HLE17 run on molybdenum gallium sulfide Mo4GaS8 (space group F-43m) finished: density of states within about 0.4 eV of the Fermi level = 0.444 states/eV per atom, spin polarisation near the Fermi level = -34.61 %, largest spin moment on one atom = 0.247 μB
r2SCAN+SOC run on Cu2GeP2SiZr2 (space group P-4m2), neutral Ge_Si, 32-atom cell finished: density of states within about 0.4 eV of the Fermi level = 0.148 states/eV per atom
DFT-r2SCAN run on zirconium tantalum carbide ZrTa2C3 (space group C2/c), neutral V_Ta (site 1 of 2), 36-atom cell finished: density of states within about 0.4 eV of the Fermi level = 0.233 states/eV per atom
vdW-DF3-opt1 run on yttrium niobium carbide Y2Nb2C3 (space group P-1) finished: density of states within about 0.4 eV of the Fermi level = 0.483 states/eV per atom
DFT-PBEsol run on intermetallic TiCu2Al (space group P4mm), neutral V_Al (site 1 of 3), 48-atom cell finished: density of states within about 0.4 eV of the Fermi level = 0.486 states/eV per atom
DFT-PBEsol run on intermetallic Ta2Ru3In (space group P4/mmm), neutral In_Ru (next to 6 Ru and 8 Ta), 24-atom cell finished: density of states within about 0.4 eV of the Fermi level = 0.767 states/eV per atom
vdW-DF2 run on intermetallic Mg2Ir3Zn3 (space group Amm2), Ag_Ir (site 2 of 2), 1 in 9 finished: density of states within about 0.4 eV of the Fermi level = 0.365 states/eV per atom
DFT (LDA) run on φ-AgIn2 (remark: doubtful: the k-mesh, or the interpolation on it, may be too coarse) finished: density of states within about 0.4 eV of the Fermi level = 0.369 states/eV per atom
DFT-HSE06 run on intermetallic UCoGa5 (space group P4/mmm), Ni_Co, 1 in 4 finished: density of states within about 0.4 eV of the Fermi level = 0.442 states/eV per atom
DFT-HSE06 run on F6HHgLi2 (space group C2/m), neutral V_F (next to 1 Hg and 2 Li), 30-atom cell finished: density of states within about 0.4 eV of the Fermi level = 0.153 states/eV per atom
DFT-PBEsol run on alpha-Sr2VO4 (space group I4/mmm), Cr substituting for V, 1 in 5 finished: density of states within about 0.4 eV of the Fermi level = 0.268 states/eV per atom, spin polarisation near the Fermi level = 59.42 %, net spin moment of the cell = 5.078 μB, largest spin moment on one atom = 1.978 μB
TM run on yttrium cobalt silicide YCo2Si2 (space group I4/mmm), Ge_Si, 10% Ge finished: density of states within about 0.4 eV of the Fermi level = 0.580 states/eV per atom